## Ti2SbTe2 (R-3m), neutral Sb interstitial (Sb(i)), vs. pure elements, 35 atoms/cell
r2SCAN+D3(BJ)+SOC results
remark: doubtful: it includes the strain energy of another functional's geometry
defect formation energy: 2.23 eV

## Sb4SSe3Te2 (Cm), neutral vacant Sb site (Va(Sb)) (site 3 of 4), vs. pure elements, 30 atoms/cell
SG4 results
remark: doubtful: it includes the strain energy of another functional's geometry
defect formation energy: 1.98 eV

## Fe3Pt4PdNi4 (Pm), neutral Ni vacancy (next to 4 Fe, 4 Ni, 2 Pd and 2 Pt), 24-atom cell, from the pure elements
r2SCAN results
remark: doubtful: it includes the strain energy of another functional's geometry
defect formation energy: 1.50 eV

## CeRuSiH (P4/nmm), neutral vacant Si site (Va(Si)), vs. pure elements, 32 atoms/cell
r2SCAN results
remark: doubtful: it includes the strain energy of another functional's geometry
defect formation energy: 4.21 eV

## AgAlSiTe4 (I-4), neutral Li interstitial, 35-atom cell, from the pure elements
HSE06 results
remark: doubtful: it includes the strain energy of another functional's geometry
defect formation energy: 0.07 eV

## RbTl3I4 (Cmmm), neutral antisite Tl on the Rb sublattice (Tl(Rb)), vs. pure elements, 32 atoms/cell
HSE06 results
remark: doubtful: it includes the strain energy of another functional's geometry
defect formation energy: 1.68 eV

## MoRuCoAl9 (P1), neutral antisite Mo on the Al sublattice (Mo(Al)) (site 3 of 5), vs. pure elements, 36 atoms/cell
HSE06 results
remark: doubtful: it includes the strain energy of another functional's geometry
defect formation energy: 0.85 eV

## In6GaPAs6 (R3m), neutral interstitial O (O(i)), vs. pure elements, 42 atoms/cell
PBEsol results
defect formation energy: -0.83 eV

## Ba2Mg4Sn3Sb (P-4m2), neutral vacant Sb site (Va(Sb)), vs. pure elements, 40 atoms/cell
optB88-vdW results
remark: doubtful: it includes the strain energy of another functional's geometry
defect formation energy: 1.44 eV

## Cd7Se6Te (R3m), neutral vacant Cd site (Va(Cd)) (site 5 of 7), vs. pure elements, 42 atoms/cell
r2SCAN results
defect formation energy: 3.83 eV

## PtCuAl2 (Fm-3m), neutral antisite Pt on the Cu sublattice (Pt(Cu)), vs. pure elements, 32 atoms/cell
PBEsol results
defect formation energy: -1.16 eV

## Rh2PtAl (I-4m2), neutral vacant Rh site (Va(Rh)) (site 2 of 2), vs. pure elements, 32 atoms/cell
PBEsol results
defect formation energy: 0.87 eV